[G0W0@ωB97X-D3(BJ)//ωB97X-D3(BJ)] gaseous Cr(acac)2, name: bis(acetylacetonato)chromium (remark: not checked against measurements): binding energy of occupied level 1, counted from the highest, with levels of like energy grouped = 7.6 eV, binding energy of occupied level 2, counted from the highest, with levels of like energy grouped = 8.0 eV, binding energy of occupied level 3, counted from the highest, with levels of like energy grouped = 8.2 eV, binding energy of occupied level 4, counted from the highest, with levels of like energy grouped = 8.4 eV, binding energy of occupied level 5, counted from the highest, with levels of like energy grouped = 8.6 eV, binding energy of occupied level 6, counted from the highest, with levels of like energy grouped = 9.2 eV
[PBEsol on HSE06 geometries] alpha-Al2O3 (R-3c), Mg on Al's site next to Mg on Al's site, charge -1, spin 1/2, about C1 symmetry, nucleus: Al with 6 O at 1.83 to 1.95 Å, 1.95 Å from the atom with the most spin (remark: the isotropic part lacks core polarization): ²⁷Al Fermi contact coupling A_iso = -10.4 MHz, axial part b of the aluminum-27 hyperfine interaction (A∥ = A_iso + 2b) = 0.48 MHz
[DFT-HSE06] wurtzite AlN (P63mc), interstitial N, net spin 1 μB at charge +2 and 2 μB at charge +1 (remark: such barriers missed their lab check, and real ones can be far lower): classical hole-capture energy barrier from the crossing of the configuration-coordinate curves, initial charge +1 = 0.08 eV, Marcus barrier for hole capture in charge state +1 = 0.11 eV
[LC-ωPBE-D3(BJ)/SMD//B3LYP-D4] the aqueous cleavage of the Si-O bond of Si(CH2Cl)(CH3)2-OSiH3 (a cluster model of a silylated oxide or low-k film) by water, 3 further explicit waters, in pure water, an alternative to the lowest path found, associative path (remark: this method missed its lab check): largest free energy barrier at 25 °C measured from the reactants or any preceding minimum = 138.8 kJ/mol
[rev-vdW-DF2] reaction CH3OH* → CH3* + OH* on Ru(0001) precovered with 1.3 dmpd per nm², 1.59 nm² cell, dmpd: 2,4-dimethylpentadienyl (remark: this method missed its lab check on clean surfaces' barriers; a structure isn't fully relaxed): activation energy from the adsorbed reactant = 1.61 eV, reverse activation barrier from the separately adsorbed products = 2.41 eV, apparent activation energy relative to the gas-phase reactant = 0.98 eV
[ωB97M-V/C-PCM//B3LYP-D4] B-O bond breaking by aqueous HF etchant in a B(OH)2-OSi(OH)3 cluster model of BSG (borosilicate glass), 6 additional explicit H₂O, etchant at 1 mol L⁻¹, associative reaction path (remark: this method missed its lab check): largest free energy barrier at 25 °C measured from the reactants or any preceding minimum = 50.6 kJ/mol, base-10 logarithm of the per-bond Eyring rate in s⁻¹ at 25 °C and an etchant concentration of 1 mol L⁻¹ = 3.9
[r²SCAN with a full core hole] Ga2O3 (amorphous), O atom (neighbours Ga at 1.78 Å (which has 4 O), Ga at 1.97 Å (6 O), Ga at 2.00 Å (6 O)), melt-quench model no. 8, without defects, 1 eV smearing, energy calibration from the experimental ZnO peak position (remark: not checked against measurements; a learned potential made the glass): cross section at the 1st of 3 maxima in the O K-edge NEXAFS spectrum = 1.18 Mb, X-ray absorption cross-section σ at the 2nd of 3 O K-edge peaks = 0.82 Mb, σ_abs at the 3rd of 3 O K-edge peaks = 0.43 Mb
[DD-PBE0] oxygen interstitial (O_i) in amorphous In-Ga oxide with In:Ga = 1:5, site hosting a peroxide (O–O) dimer at q = 0, O neighbours Ga at 1.97, 2.01 Å, partner O neighbours Ga at 1.95 Å and In at 2.23 Å, n-type limit with E_F at the CBM, O chemical potential from ½O2 (remark: a learned potential made the glass; not checked against measurements, and a related check on crystals missed; a single hole may be bound too weakly; one site in one model): E_form, charge state -1 = -0.20 eV
[LC-ωPBE-D3(BJ)/SMD//B3LYP-D4] aqueous oxidation of the Si-H bond of SiF3-H by peracetic acid with HF, stepwise oxidation mechanism, with 3 additional explicit waters, etchant as a preformed complex at 1 M (remark: this method missed its lab check): free energy of the pre-reaction complex with respect to the isolated reactants at 25 °C = 19.6 kJ/mol, ΔG_TS1 vs. isolated reactants (Si–O bond making plus 3 H transfers, T = 25 °C) = 26.8 kJ/mol, Gibbs free energy of the first intermediate (adduct) relative to the separated reactants at 25 °C = 25.6 kJ/mol, free energy of the Si–F bond-forming/H-transfer transition state TS2 at 25 °C relative to the reactants at infinite separation = 45.7 kJ/mol, relative free energy at 25 °C of the adduct formed as the second intermediate, with the sum of the isolated reactants set to zero = 38.4 kJ/mol, Gibbs energy of the third transition state relative to the separated reactants (H-O forms, Si-H breaks and O-O breaks, 25 °C) = 88.6 kJ/mol
[DFT-r2SCAN] ordered inverse spinel SnZn2O4 (P4_122), Mo interstitial defect (remark: the guest may have taken a host atom's site): distance between Mo and its nearest neighbor O in the +4 charge state = 1.96 Å, distance between Mo and its nearest neighbor O in the +3 charge state = 2.06 Å
[optB86b-vdW] GaSe multilayer of 4 layers with stacking sequence AbbA, CaaC, AccA, CaaC, stacking listed bottom to top, anions in uppercase (remark: not checked against measurements): absolute VBM position (referenced to the vacuum above) = -5.405 eV, E_CBM − E_vac (top side) = -4.277 eV
[rev-vdW-DF2] surface reaction Ti(CH3)Cl3* → Ti(CH3)Cl2* + Cl* on the silicon-terminated (111) face of C54-phase TiSi2 at an initial CH3 coverage of 8.8 per nm², simulation cell of 1.36 nm² in the surface plane (remark: this method missed its lab check on clean surfaces' barriers; the barrier may be too high, as the path starts above the reactants' lowest state; the surface itself rearranges; the layer rearranges into a higher form than its reference, and a lower one may exist; may include a further rebuilding of the surface; it binds differently on the clean surface): difference in gas-referenced transition-state energy between the covered and clean surfaces (covered − clean) = 1.89 eV
[DFT-r2SCAN] O interstitial in low-density amorphous InGaZnO4 (5.24 g/cm³), at a site where it rests at charge 0 as a peroxide ion, with O bonded to Ga at 1.93 Å, Zn at 2.25 Å, In at 2.48 Å, and O bonded to Zn at 2.11 Å, In at 2.15 Å, Zn at 2.38 Å, Fermi level at the conduction band minimum, against ½O2 (remark: a learned potential made the glass; not checked against measurements, and a related check on crystals missed; one site in one model; includes a lasting rearrangement of the glass): E_form, charge state -2 = -1.52 eV
[DFT-r2SCAN] O vacancy defect near the interface of an amorphous SiO2 film with a β-Ga2O3(010) substrate, 0.8 Å into the β-Ga2O3 from interface 1, at a site bonded to 2 Ga + 1 Si (remark: one site in one model; shallow levels aren't counted; includes a wider rearrangement of the stack): stable charge with the Fermi level at the VBM of β-Ga2O3 = 2 e, stable charge state q for E_F at conduction-band minimum of β-Ga2O3 = 0.00 e
[LC-ωPBE-D3(BJ)/SMD//B3LYP-D4] the aqueous oxidation of the Ge-Si bond of Ge(OH)3-SiH3 (a cluster model of SiGe) by H2SO5, 3 further explicit waters, etchant at 1 mol/L, its parts already together, multistep oxidation (remark: this method missed its lab check; ωB97M-V's barriers for Ge and SiGe are far above those from measured etch rates): largest free energy barrier at 25 °C measured from the reactants or any preceding minimum = 81.1 kJ/mol, per-bond log10 TST rate (rate in s⁻¹) for 1 M preassociated etchant at T = 25 °C = -1.4
[DFT-r2SCAN] amorphous oxide with a metal composition of In:Ga:Zn = 5:1:3, O atom (bonded to 4 In; 3.06 Å from the defect) at an O vacancy holding one H (charge -1; as H on metal; the missing O was bonded to 2 In and 2 Zn; nearest metals In at 1.7 Å, In at 2.0 Å, Zn at 2.3 Å, Zn at 2.9 Å and Ga at 3.6 Å) (remark: not checked against measurements; a learned potential made the glass; it may ionize in a larger cell; metals trap two of the electrons, and in HSE06 such forms are almost never as stable as charge +1; without the cell's charged background, about 0.2 eV higher per unit of positive charge; with the core hole its sign may differ): O 1s XPS binding energy shift (initial-state approximation) referenced to the mean of all O sites in the defect-free film = 0.23 eV, initial-state chemical shift of the O 1s XPS binding energy from the same atom's defect-free value = 0.02 eV
[r²SCAN molecular dynamics] WSe2, Se recoil, 2H stacking, PKA with 3 bonded W, 150-atom cell, 0 K, lattice from r2SCAN+rVV10, launched along [-1 0.24 0.76 0.03] (38° from a bonded neighbour), path 1.0 Å from the Se atom 3.1 Å in front (remark: not checked against measurements): minimum recoil energy to leave any persistent lattice defect = 26.0 eV, displacement threshold energy E_d for creating a Frenkel pair of any atom = 26.0 eV
[PBEsol ΔSCF on r²SCAN+rVV10 geometries] β-Si3N4(0001) with 6.0 NH2 and 6.0 NH per nm², Cl atom (in Cl4H5HfN3Ta; bonded to Ta; Cl-Ta 2.42 Å; one of 3 alike) of the adsorbed product of the step Hf-N-H* + TaCl5 → Hf-N-TaCl4* + HCl (earlier: HfCl4 binds at N-H and loses Cl as HCl, then NH3 replaces the grafted group's Cl with NH2, releasing HCl (three times)), coverage 0.67 per nm² (remark: not checked against measurements; the product may have lower forms): Cl 2p3/2 binding energy shift with respect to the mean Cl bonded to Ta in the free TaCl5 molecule (5 atoms) = -3.96 eV
[harmonic transition-state theory on r²SCAN+rVV10//rev-vdW-DF2] the reaction Rh(MeCp)(chd)* + O* → Rh(chd)* + cyclo[C(CH3)(O)CHCHCHCH]* on Rh(111) precovered with 7.6 O per nm², 1.57 nm² cell, chd: 1,3-cyclohexadiene (remark: the same calculation in rev-vdW-DF2 missed its lab check on clean surfaces' barriers; includes a transfer of charge that depends on the cell, and is probably overstated; the layer has a lower arrangement that the search missed; the barrier may be too high, as the path starts above the reactants' lowest state; the layer rearranges into a higher form than its reference, and a lower one may exist; the search may have missed a lower arrangement of the layer; the path may rise further; only an estimate, as no saddle converged; the slab's lower magnetic state isn't used; may be too fast, as any rise to the separated fragments isn't counted): log10(k_f/s⁻¹) at 200 °C, per site at unit coverages = -4.8, log10(k_f/s⁻¹) at 300 °C, per site at unit coverages = -2.0, log10(k_f/s⁻¹) at 400 °C, per site at unit coverages = 0.0
[r²SCAN on HSE06 geometries] monoclinic HfO2 (P21/c), N on O's site next to Sc on Hf's site, charge +1, spin 1/2, on the O site with 3 Hf at a mean 2.08 Å, about C1 symmetry, nucleus: Sc with 6 O at 2.05 to 2.26 Å and 1 N at 2.13 Å, part of the defect, 2.13 Å from the atom with the most spin (remark: not checked against measurements): ⁴⁵Sc quadrupolar coupling constant C_Q = 22.1 MHz
[r²SCAN-D4/SMD//B3LYP-D4] aqueous-phase scission of the silicon–oxygen bond in Si(OSiH3)3-OH (a molecular model for SiO2) by the F⁻ ion, 3 additional explicit H₂O, etchant at 1 mol L⁻¹, associative reaction path (remark: this method missed its lab check): Gibbs energy ΔG of the post-reactive complex relative to the reactants at infinite separation (25 °C) = 77.7 kJ/mol
[DD-PBE0 on HSE06 geometries] zinc-blende GaAs (F-43m), B on Ga's site next to a vacancy of Ga, charge -1, spin 1, about Cs symmetry, nucleus: B with 4 As at 2.12 to 2.16 Å, part of the defect, 2.12 Å from the atom with the most spin: a_iso(¹¹B) = -2.35 MHz, dipolar hyperfine coupling T of ¹¹B (A∥ = a_iso + 2T) = 0.55 MHz, ¹¹B quadrupolar coupling constant C_Q = -0.33 MHz, N↑ − N↓ in the atom's Voronoi cell = 0.013 electrons
[r²SCAN ΔSCF on r²SCAN+rVV10 geometries] CoSi2(111) (bare, Si-Co-Si termination), Al atom (bonded to 3 N, and to Co of the surface) of intact adsorbed Al(NMe2)3, adsorbate coverage of 0.91 per nm² (remark: its lab check passed, but had no case like this; its calibration, in a metal, may not carry over): Al 2p3/2 BE (vs. E_F, one-point calibration to experiment) = 73.21 eV
[PBEsol ΔSCF on r²SCAN+rVV10 geometries] bare (100) face of TiN, N atom (in C4H12HfN2; bonded to 2 C and Hf) of the adsorbed product of the step Hf(NMe2)3* → Hf(NMe2)2* + NMe2* (earlier: Hf(NMe2)4 dissociates at its bond to NMe2), adsorbate coverage of 0.86 per nm² (remark: its lab check passed, but had no case like this; the program warned about the relaxation's electronic state; the product may have lower forms; the hole is probably overscreened in this small cell): N 1s BE (vs. E_F, one-point calibration to experiment) = 398.57 eV, ΔE_B(N 1s) relative to the substrate line = 1.13 eV